Computed values

Within PBEsol+DMFT, a neutral Ni vacancy (V_Ni) (next to 4 Al, 5 Co and 3 Ni) in Co-Ni-Al compound Co₂Ni₃Al₂ [C2/m, No. 12] (28-atom simulation cell) is found to have a largest lasting moment of a d shell in the paramagnet of 0.720 μB and a largest instantaneous moment of a d shell of 1.546 μB.